DFT results

Hf2TaGe6 (C222) / DFT-r2SCAN / lattice constant a 5.043 Å / lattice constant b 8.789 Å / lattice constant c 6.902 Å
Nb₂CSSe (P3m1, trigonal), N_C center, 1/7 substitution / r2SCAN+D3(BJ) / lattice constant a 3.295 Å / lattice constant c 8.785 Å / mean distance from the doped site to its 6 nearest neighbours 2.255 Å / change in volume per atom 0.022 %
Mg2SiO4 (Fd-3m), Ta substituting for Mg, 1 in 8 / DFT-HSE06 / lattice constant a 5.757 Å / lattice constant c 8.223 Å / mean distance from the doped site to its 6 nearest neighbours 2.162 Å / change in volume per atom 4.122 %
Bi₃TeS₂ (P3̄m1, trigonal) / r2SCAN+D3(BJ) / lattice constant a 4.197 Å / lattice constant c 23.50 Å
Sr₂PtNi₃Ge₄ (C222, orthorhombic), Zn_Ni center (4-fold site), 1/9 substitution / DFT-r2SCAN / lattice constant a 5.966 Å / lattice constant b 6.002 Å / lattice constant c 10.01 Å / mean distance from the doped site to its 4 nearest neighbours 2.606 Å / change in volume per atom 1.039 %
SrZn₁₁ (I4₁/amd, tetragonal), Cd_Zn center (site 1 of 3), 1/22 substitution / DFT-r2SCAN / lattice constant a 10.66 Å / lattice constant c 6.839 Å / mean distance from the doped site to its 12 nearest neighbours 2.893 Å / change in volume per atom 1.738 %
ordered Hf₀.₄Zr₀.₆Se₂ (P1̄, triclinic) / r2SCAN+D3(BJ) / lattice constant a 3.777 Å / lattice constant b 9.029 Å / lattice constant c 11.72 Å
HfTe5 (Cmcm), Pb substituting for Hf, 1 in 6 / rVV10 / lattice constant a 4.099 Å / lattice constant b 14.97 Å / lattice constant c 13.89 Å / mean distance from the doped site to its 8 nearest neighbours 3.301 Å / change in volume per atom 2.939 %
Co₅Ag₃ (P3m1, trigonal), Zn_Co center (site 5 of 5), 20% Zn doping / DFT-r2SCAN / lattice constant a 2.694 Å / lattice constant c 17.43 Å / mean distance from the doped site to its 12 nearest neighbours 2.754 Å / change in volume per atom 2.217 %
rock-salt silver(I) bromide (Fm3̄m, cubic) / DFT-r2SCAN / lattice constant a 5.784 Å [experimental value: a = 5.78 Å (cubic)]
InGa₂Al₂Sb₅ (Cm, monoclinic) / DFT-r2SCAN / lattice constant a 14.61 Å / lattice constant b 4.407 Å / lattice constant c 10.79 Å
Pd₄Ag₅ (I4/mmm, tetragonal) / DFT-r2SCAN / lattice constant a 8.507 Å / lattice constant c 4.011 Å / density 11.04 g/cm³ / mean distance to the nearest neighbour 2.816 Å / shortest distance between two atoms 2.811 Å
CoAl₁₁ (P3̄m1, trigonal) / DFT-PBEsol / lattice constant a 2.820 Å / lattice constant c 26.98 Å
TiMnRhSn (F4̄3m, cubic), Fe_Mn center, 1/8 substitution / DFT-r2SCAN (remark: doubtful: the cells may be in different spin or electronic states, so their differences needn't come from the stated change) / lattice constant a 6.329 Å / mean distance from the doped site to its 8 nearest neighbours 2.683 Å / change in volume per atom 7.770 %
RhPtCu₂ (P4/mmm, tetragonal), Ga_Pt center, 1/8 substitution / DFT-r2SCAN / lattice constant a 3.815 Å / lattice constant c 3.597 Å / mean distance from the doped site to its 12 nearest neighbours 2.615 Å / change in volume per atom -0.311 %
RbSrSb (P4/nmm, tetragonal) / DFT-HSE06 / lattice constant a 5.674 Å / lattice constant c 8.606 Å / density 3.534 g/cm³ / mean distance to the nearest neighbour 3.437 Å / shortest distance between two atoms 3.323 Å